Calculated properties

Formula; Space group; Case; Method; Remark; Result
Al3NiCo2; P3m1, No. 156; neutral V_Ni defect, 54-atom cell; GGA-PBEsol; -; "density of states within about 0.4 eV of the Fermi energy 0.697 states/eV per atom; spin polarization near the Fermi level -36.66 %; total magnetization of the cell 21.62 μ_B; maximum local spin moment 1.338 μ_B"
AgBrCl; -; sheet; r²SCAN; -; density of states within about 0.4 eV of the Fermi energy 0.773 states/eV per atom
Al8Cu2IrRu; P422, No. 89; Co_Cu defect (next to 8 Al and 2 Ru), 1 in 8; AM05; -; density of states within about 0.4 eV of the Fermi energy 0.445 states/eV per atom
ZnNi2Co3Si9; C2/c, No. 15; far pair; r²SCAN+rVV10; -; density of states within about 0.4 eV of the Fermi energy 0.301 states/eV per atom
Pd4Cu3In2; C2/m; -; GGA-PBEsol; -; density of states within about 0.4 eV of the Fermi energy 0.371 states/eV per atom
V2Ta Laves phase; Fd-3m, No. 227; -; BEEF-vdW; -; density of states within about 0.4 eV of the Fermi energy 1.436 states/eV per atom
PdCuZn2; P4/mmm; In substituting for Pd, 1 in 8; r²SCAN; -; density of states within about 0.4 eV of the Fermi energy 0.286 states/eV per atom
InTlIr4U4; P4/m, No. 83; -; r²SCAN; -; "density of states within about 0.4 eV of the Fermi energy 1.285 states/eV per atom; spin polarization near the Fermi level 48.80 %; maximum local spin moment 1.821 μ_B"
Ge9C; R3m, No. 160; -; GFN1-xTB (tight binding); -; density of states within about 0.4 eV of the Fermi energy 0.132 states/eV per atom
B2 AlRh; Pm-3m, No. 221; Ru_Al defect, 6.25% Ru; mBEEF; -; "density of states within about 0.4 eV of the Fermi energy 0.408 states/eV per atom; spin polarization near the Fermi level -1.57 %"
Ni2Cu7; P-31m; -; HISS; -; density of states within about 0.4 eV of the Fermi energy 0.287 states/eV per atom
Co5Se8; I-4m2, No. 119; neutral Se_Co defect (4-fold site), 26-atom cell; GGA-PBEsol; -; density of states within about 0.4 eV of the Fermi energy 0.642 states/eV per atom
ordered Zr0.5Ti0.5Te2; P2/m, No. 10; Co_Ti defect, 1 in 4; optB86b-vdW; -; density of states within about 0.4 eV of the Fermi energy 0.476 states/eV per atom
Hf3PTe3; P2_1/m, No. 11; -; r²SCAN+D3(BJ)-ATM+SOC; -; density of states within about 0.4 eV of the Fermi energy 0.350 states/eV per atom
Cu4BiP10; R3m; neutral P vacancy (site 2 of 4), 30-atom cell; r²SCAN; -; density of states within about 0.4 eV of the Fermi energy 0.209 states/eV per atom
La4SbAs2Te; P2/m, No. 10; Br_Te defect, 1 in 4; GGA-PBEsol; -; density of states within about 0.4 eV of the Fermi energy 0.347 states/eV per atom
Sc8Bi3AsTe4; R-3m; I substituting for Te (site 1 of 2), 1 in 8; OFR2; -; density of states within about 0.4 eV of the Fermi energy 0.551 states/eV per atom
RhRuSr2O6; R-3, No. 148; -; GGA-PBEsol; doubtful: the moment doesn't fit the electron count, so bands are partly filled on this k-mesh; "density of states within about 0.4 eV of the Fermi energy 0.450 states/eV per atom; spin polarization near the Fermi level -6.85 %; maximum local spin moment 1.356 μ_B"
GaMg3; Pmmn, No. 59; Al_Ga defect, 1 in 8; HSE; doubtful; density of states within about 0.4 eV of the Fermi energy 0.357 states/eV per atom
Mg2Pt3Al; Cmmm; -; r²SCAN+D3(BJ); -; density of states within about 0.4 eV of the Fermi energy 0.224 states/eV per atom
HfSc3C2Sb2; P3m1, No. 156; -; r²SCAN; -; density of states within about 0.4 eV of the Fermi energy 0.430 states/eV per atom
In2Ba2AsP; Pmn2_1, No. 31; -; LDA; -; density of states within about 0.4 eV of the Fermi energy 0.219 states/eV per atom
GaV5B2; I4/mcm, No. 140; neutral H_i defect, 32-atom cell; GGA-PBEsol; -; density of states within about 0.4 eV of the Fermi energy 0.569 states/eV per atom
Sc6PTe3Se2; C2/m; -; r²SCAN; -; density of states within about 0.4 eV of the Fermi energy 0.454 states/eV per atom